HSE06 on r2SCAN geometries predicts that V-doped InGaZnO4 (R3m, 11.1% of In sites substituted, 1.4×10²¹ cm⁻³) (ordered uncharged dopants of point symmetry m, crystal with separate gallium and zinc layers, r2SCAN-optimized lattice of the undoped material, spin-orbit effects ignored) (remark: not checked against measurements; another form is close in energy, and other methods may prefer it; the relaxation didn't fully converge; other states lie between the host-like edges) has a computed bandgap shift upon doping, measured between the host-like band edges of 0.101 eV and an energy separation of filled and empty bands in the doped crystal at the calculated k-points of 1.963 eV.
r2SCAN+rVV10 gives an antiparallel-oriented InS-on-ZrSe2 heterobilayer (GaSe-type InS), AbC-BaaB (stacking listed bottom to top, anions in uppercase, layers strained to a common in-plane lattice constant) (remark: not checked against measurements) a computed band gap of 0.9 eV.
rev-vdW-DF2 predicts that CH3CHCH2 adsorbed on Al/Cu-terminated θ-CuAl2(101) has a d(C_ads–Al_surf), shortest of 2.02 Å, a d_max(C-H) within the adsorbate of 1.11 Å and a C–C bond distance in the adsorbate of 1.53 Å.
rev-vdW-DF2 gives the reaction Hf(HN(CH3)2)(N(CH3)2)2N* → Hf(N(CH3)2)2N* + HN(CH3)2* on Hf/N-terminated HfN(100) (remark: this method missed its lab check; no saddle, and the path may rise further) an E_a along the proposed path (from the adsorbed reactant) of 0.98 eV.
DFT-PBEsol predicts that titanium disilicide (TiSi2) (Cmcm, No. 63) (C49-type, a < c < b, tensile loading in the [100] direction, all other stress components zero) (remark: the same calculation in r2SCAN missed its lab check; in r2SCAN an instability sets in before the peak) has an ideal tensile strength (first maximum of the true stress) of 22.1 GPa.
r2SCAN with half a core hole predicts that an O atom (neighbours Ga at 1.85 Å (which has 5 O), Ga at 1.96 Å (5 O), In at 2.08 Å (5 O)) in amorphous In-Ga oxide (In:Ga = 2:1) (defect-free, quenched sample 5, 1 eV broadening, energy scale calibrated to ZnO's measured peak) (remark: such values missed their lab check; a learned potential made the glass) has an onset energy of the oxygen K-edge NEXAFS spectrum at the 0.25 Mb level of 532.07 eV, an O K-edge XAS centroid (528–548 eV) of 539.25 eV, an O K-edge NEXAFS peak position (1st of 4) of 535.1 eV, a hν at the 2nd of 4 O K-edge absorption maxima of 540.4 eV, an energy position of peak 3 of 4 in the O K-edge absorption spectrum of 542.3 eV and an O K-edge XANES peak energy (peak 4 of 4) of 545.4 eV.
r2SCAN+rVV10 predicts that perovskite-type CaTiO3 in which strontium replaces 6 of the calcium atoms and zirconium replaces 6 of the titanium atoms in 8 formula units (SG P1, 1 SQS cell, unstressed, pc axes a ≤ b ≤ c) (remark: not checked against measurements; the perovskite cell's tilts and polarity may come from its cation order) has a largest departure of a unit-cell angle from 90° of 0.2 °.
harmonic transition-state theory on optB88-vdW//rev-vdW-DF2 predicts that the reaction Rh(C2H4)2(acac)* → Rh(C2H4)(acac)* + C2H4* on Rh(211) precovered with 7.9 NH per nm² (1.78 nm² cell, acac: acetylacetonate) (remark: the same calculation in rev-vdW-DF2 missed its lab check on clean surfaces' barriers; a lower path, on which other bonds change too, may exist; may be too fast, as any rise to the separated fragments isn't counted) has a decadic logarithm of the forward rate coefficient in s⁻¹ at 200 °C of -3.1, a decadic logarithm of the forward rate coefficient in s⁻¹ at 300 °C of 0.0, a decadic logarithm of the forward rate coefficient in s⁻¹ at 400 °C of 2.1 and a log10 of the reactive sticking probability at 300 °C, assuming no blocking by the layer of -6.0.
hybrid DFT (HSE06) predicts that the point defect V_O in alpha-quartz germanium oxide (net spin moment: 1 μB for charge +1, 0 μB for charge 0, metastable defect configuration for charge 0) (remark: one charge is never the lowest (negative U)) has a transition level ε(0/+) measured from the VBM of 3.65 eV and a transition level ε(0/+) measured down from the CBM of 1.94 eV.
r2SCAN ΔSCF on HSE06 geometries gives an O atom (bonded to 4 In at 2.10 to 2.17 Å; 3.0 Å from the defect's centre; 2.4 Å into the amorphous In2O3 from the interface) at an O vacancy with added N (charge -1; at the interface) in a stack of amorphous HfO2 film on amorphous In2O3 (remark: atoms' shifts narrowly missed their lab check; one small model of the interface) a ΔBE (O 1s, same atom, with defect minus without) of -0.25 eV.
DFT (r2SCAN) gives an O atom (bonded to 3 In; 2.47 Å from the defect) at interstitial H (charge -1; as H on metal; nearest metals In at 1.8 Å, In at 2.2 Å, In at 2.5 Å, Ga at 3.0 Å and Ga at 3.2 Å) in amorphous In-Ga oxide (In:Ga = 1:1) (remark: not checked against measurements; a learned potential made the glass; usually not the lowest form at this charge; without the cell's charged background, about 0.2 eV higher per unit of positive charge; with the core hole its sign may differ) an initial-state O 1s core-level binding energy shift relative to the O average in the defect-free film of -0.81 eV and an initial-state O 1s core-level binding energy shift relative to the same atom in the defect-free structure of -0.54 eV.
HSE06 ΔSCF on r2SCAN geometries predicts that an O atom (neighbours Ga at 1.90 Å (which has 4 O), In at 2.08 Å (5 O), In at 2.19 Å (6 O); 2.47 Å from the defect) at interstitial H (charge -1; as H on metal; nearest metals Zn at 1.6 Å, Ga at 1.8 Å, In at 3.1 Å, In at 3.3 Å and In at 3.3 Å) in amorphous mixed oxide of indium, gallium and zinc in the atomic proportions 3:1:1 (remark: not checked against measurements; a learned potential made the glass; usually not the lowest form at this charge; without the cell's charged background, about 0.2 eV higher per unit of positive charge) has an O 1s binding energy relative to the average for oxygen in the defect-free film of -0.64 eV.
DFT (r2SCAN) predicts that Cl interface diffusion at the Mo(110) ∥ Ru(0001) CSL interface (15:16 surface unit cells, twist angle 24.7°, in-plane strain in Ru of 3% and 0.9%) (remark: this method missed its lab check; an idealized interface) has an energy penalty for substitutional occupancy by Cl relative to its most stable state there of 0.00 eV, an energy of substitutional Cl paired with an Mo-site vacancy, relative to the lowest-energy Cl state there of 1.22 eV and an energy penalty for Cl as an interstitial or interstitialcy relative to its most stable state there of 1.60 eV.
LAK on r2SCAN geometries gives a Ga atom (with a share of the trapped electrons; neighbours O at 1.88, 1.91, 2.03 and 2.16 Å; nearest metal Ga at 2.44 Å; 1.58 Å from the defect) at an O vacancy (charge 0; the missing O was bonded to 1 In and 2 Ga; nearest metals Ga at 1.6 Å, Ga at 1.8 Å, In at 2.5 Å, Ga at 3.0 Å and Zn at 3.2 Å) in amorphous In-Ga-Zn oxide (In:Ga:Zn = 1:3:2) (remark: such values missed their lab check; a learned potential made the glass) a ⁷¹Ga quadrupole coupling C_Q (eQV_zz/h) of -16.0 MHz and an asymmetry parameter η of the electric field gradient tensor of 0.53.
TASK predicts that V_Al near the Al2O3/Al0.25Ga0.75N(0001) interface (3.4-Å depth in Al0.25Ga0.75N relative to interface 1, (0001) (Ga-polar) Al0.25Ga0.75N face adjoining Al2O3, bonded to 4 N atoms) (remark: one site in one model; a metastable level in HSE06; the defect moves or rebonds away from this site; the same calculation in HSE06 missed its lab check) has a (+3/+2) charge transition level above the VBM of Al0.25Ga0.75N of 0.76 eV.
PBE0-D3(BJ) on r2SCAN+rVV10 geometries predicts that the reaction Si-O + H2 → Si-H + H-O of one molecule with one Si-O bond in amorphous ZrSiO4 (at one 1.59 Å bond picked for a low transition state, with the attacked Si bonded to 4 O, and the leaving O to 1 Si and 1 Zr at an angle of 126° to the bond) (remark: a learned potential made the glass; the attacked bond doesn't fully break) has a computed Γ–Γ gap of the periodic cell in the product configuration of 5.72 eV.
PBEsol on rescaled r2SCAN geometries gives a freestanding 2 nm (0001) film of Cu2Al3 (P-3m1, No. 164) (20-atomic-layer slab, both surfaces Al-terminated, unrelaxed spacing of 0.95 Å to the subsurface Cu layer, T = 300 K, transport along [11-20]) (remark: not checked against measurements; run without spin, though it may be magnetic) a G_ball/W (ΔE_F = -0.2 eV) of 15.6 G₀/nm, a G_ball/W (ΔE_F = -0.1 eV) of 15.6 G₀/nm, a G_ball/W (ΔE_F = +0.1 eV) of 15.9 G₀/nm and a G_ball/W (ΔE_F = +0.2 eV) of 15.1 G₀/nm.
RPBE ΔSCF on r2SCAN+rVV10 geometries gives an O atom (bonded to C and Ti, and to Mo of the surface; one of 4 alike) of intact adsorbed Ti(OMe)4 on bare Mo(110) (coverage 0.89 per nm²) (remark: its lab check passed, but had no case like this) an E_B(O 1s) (E_F = 0, calibrated to one experimental line) of 531.51 eV.
rev-vdW-DF2 on r2SCAN+rVV10 geometries predicts that the reaction La-O + NH3 → La-NH2 + H-O of one molecule with one La-O bond in glassy La2Si2O7 (one representative site: d(La–O) = 2.64 Å, attacked La neighbors 8 O, leaving O neighbors 1 Si + 3 La, ∠La–O–X = 94°, 98°, 113° from this bond) (remark: not checked against measurements; a learned potential made the glass; the search is unsure in glasses with a metal) has an energy of the pre-reaction complex relative to the gas-phase molecule and the bare glass of 0.27 eV.
DFT (r2SCAN) predicts that a Zn atom (bonded to 4 O; 2.52 Å from the defect) at interstitial H (charge +1; as a hydroxyl; nearest metals Zn at 2.4 Å, Zn at 2.5 Å, In at 2.6 Å, In at 2.9 Å and Zn at 2.9 Å) in amorphous In-Zn mixed oxide with a molar In-to-Zn ratio of 1:3 (remark: not checked against measurements; a learned potential made the glass; includes a lasting rearrangement of the glass; without the cell's charged background, about 0.2 eV higher per unit of positive charge; with the core hole its sign may differ) has an initial-state Zn 1s core-level binding energy shift relative to the Zn average in the defect-free film of -0.09 eV and an initial-state Zn 1s core-level binding energy shift relative to the same atom in the defect-free structure of 0.22 eV.
LAK on r2SCAN geometries gives Be-doped SiGe (F-43m, 6.25% of Si sites substituted, 1.5×10²¹ cm⁻³) (periodically doped ordered alloy, neutral impurities, r2SCAN cell parameters from before doping, excluding SOC) (remark: not checked against measurements) a L-valley energy relative to the conduction band minimum in the undoped host of 0.450 eV and a doping-induced change in the conduction valley offset E_L − E_c of 0.032 eV.
hybrid DFT (HSE06) gives interstitial Si near the interface of Si4O5N2 on Si(001) (1.6 Å into the Si from interface 1, bonded to 1 N + 1 O + 1 Si at charge +2, bonded to 2 Si at charge -1) (remark: one site in one model; a metastable level; the defect moves or rebonds away from this site; its depth differs with its charge; this method missed its lab check; includes rebonding) a vertical charge transition level above the Si VBM (charge +2 → +1) of 0.81 eV, a Franck-Condon shift in the final state of the +2 → +1 charge transition of 0.23 eV and a mass-weighted atomic displacement on charge capture or emission, ΔQ (+2/+1) of 15.3 amu^½ Å.
TASK on r2SCAN geometries gives InAlP2 (P-4m2) with Ge on 3.12% of the Al sites (3.4×10²⁰ cm⁻³) (ordered alloy, periodic array of neutral dopants, at the undoped r2SCAN lattice, no spin-orbit coupling) (remark: not checked against measurements) a VBM energy of the doped crystal relative to the pristine VBM, after alignment at the host cores of -0.006 eV, a spectral weight retained by the valence band edge of 100 %, a Ge contribution to the valence band maximum of 0.2 %, a spin splitting at the top of the valence band (E_minority − E_majority) of 0.011 eV, a ΔE_CBM (doped minus undoped, host cores aligned) of -0.010 eV and a spectral weight P_Km(k) of the conduction band edge state of 99 %.
DFT (r2SCAN) gives an O atom (bonded to 2 In and 2 Zn; 3.36 Å from the defect) at an O vacancy holding two H (charge +2; as one H on metal and a hydroxyl; the missing O was bonded to 2 In and 1 Zn; nearest metals Zn at 1.9 Å, In at 2.0 Å, In at 2.0 Å, In at 3.2 Å and Zn at 3.9 Å) in amorphous In-Zn mixed oxide with a molar In-to-Zn ratio of 1:2 (remark: not checked against measurements; a learned potential made the glass; without the cell's charged background, about 0.2 eV higher per unit of positive charge; with the core hole its sign may differ) an initial-state O 1s core-level binding energy shift relative to the O average in the defect-free film of 0.00 eV and an initial-state O 1s core-level binding energy shift relative to the same atom in the defect-free structure of -0.10 eV.
DFT-PBEsol gives C substituting for Si at the coincidence interface of Pnma NiSi(010) with Ta-terminated WC-type TaN(0001) (interfacial solute density of one atom per 1.42 nm², 5:19 surface cells in coincidence at 7.4°, TaN side strained by 3.5% and -3%) (remark: the same calculation in r2SCAN missed its lab check; an idealized interface, with no sites tried inside the TaN; the conductor would break within itself first) a free-surface minus interface segregation energy per solute atom (Rice-Wang, negative = embrittling), with the solute on the TaN fracture surface of -0.39 eV.
DFT (r2SCAN) predicts that Ge on Zr's site next to Ge on Zr's site in monoclinic ZrO2 (P21/c) (charge -2) has a QTAIM charge of a single O atom 3.0 Å away from the defect centre of -1.33 e, a QTAIM charge of a single Zr atom 3.1 Å away from the defect centre of 2.67 e, a QTAIM charge of a single O atom 3.1 Å away from the defect centre of -1.31 e, a QTAIM charge of a single O atom 3.3 Å away from the defect centre of -1.33 e, a QTAIM charge of a single O atom 3.4 Å away from the defect centre of -1.30 e and a QTAIM charge of a single O atom 3.7 Å away from the defect centre of -1.35 e.
DFT (r2SCAN) predicts that boron trapped by the titanium vacancy in pentatitanium trisilicide (Ti5Si3) (P6_3/mcm, No. 193) (the lowest of the inequivalent Ti sites, B next to 1 Si and 8 Ti, one Si atom moved from its own site to a site of Ti, including the vacancy's formation, B taken from B2H6 with release of H2, removed Ti referred to the pure element) (remark: not checked against measurements; a site further from the vacancy may bind it more) has an E_sol (no ZPE) of 3.02 eV and a heat of solution with zero-point correction of 2.65 eV.
transition-state theory with Eckart tunneling on ωB97M-V//ωB97X-D3(BJ) gives the gas-phase reaction Mo(MeCp)(CO)(NO) + Si(OH)(OSiH3)3 → MoH(OSi(OSiH3)3)(MeCp)(CO)(NO) (second reactant: a molecular model of a lone silanol; surface modeled: silica) (remark: not checked against measurements; overstated, as the saddle lies below the reactants) a log10 of the reaction efficiency k/k_coll at 100 °C in the high-pressure limit of -4.4, a log10 of the reaction efficiency k/k_coll at 200 °C in the high-pressure limit of -5.3, a log10 of the reaction efficiency k/k_coll at 300 °C in the high-pressure limit of -5.8 and a log10 of the reaction efficiency k/k_coll at 400 °C in the high-pressure limit of -6.2.
ωB97M-V/SMD//B3LYP-D4 predicts that the intermediate in the aqueous cleavage of the Si-Si bond of Si(SiH3)3-SiH3 (a cluster model of silicon) by F⁻ with NH4⁺ (3 further explicit waters, etchant at 1 mol/L, its parts already together, direct path with no adduct; at this point: with the bond broken and a new group on the center) has a Wiberg bond order (WBO) of the silicon–silicon bond to the leaving group of 0.07, a charge of the central Si in Knizia's intrinsic atomic orbital scheme of 0.47 e, an IAO charge q(Si) of the leaving atom of -0.20 e and a Wiberg bond order (WBO) of the new silicon–fluorine bond of 0.51.
harmonic transition-state theory on optB88-vdW//rev-vdW-DF2 predicts that the reaction Ru(acac)* → Ru(CH3C(O)CHC(CH2)O)* + H* on Ru(10-11) (acac: acetylacetonate) (remark: the same calculation in rev-vdW-DF2 missed its lab check on barriers; close to its periodic image, so may depend on the cell's size) has a decadic logarithm of the forward rate coefficient in s⁻¹ at 200 °C of 10.5, a decadic logarithm of the forward rate coefficient in s⁻¹ at 300 °C of 10.9 and a decadic logarithm of the forward rate coefficient in s⁻¹ at 400 °C of 11.2.
r2SCAN-D4//ωB97X-D3(BJ) gives the gas-phase GeH4 + AlI3 ligand-exchange product complex before dissociation into GeH3I and AlHI2 (total electron spin 0) (remark: not checked against measurements) a ΔH_298 with respect to the isolated reactants of 28.0 kJ mol⁻¹.
PBEsol on HSE06 geometries predicts that the point defect Os_Ti in rutile titania (charge 0, spin 1, about D2h symmetry, nucleus: O with 3 Ti at 1.94 to 1.98 Å, 4.59 Å from the atom with the most spin, mean of 8 alike) has an isotropic ¹⁷O hyperfine constant A_iso of -0.09 MHz, a ¹⁷O anisotropic HFCC A_aniso (A∥ = A_iso + 2A_aniso) of -0.38 MHz, a ¹⁷O NQCC of 1.03 MHz and a Voronoi spin population of the atom of 0.004 electrons.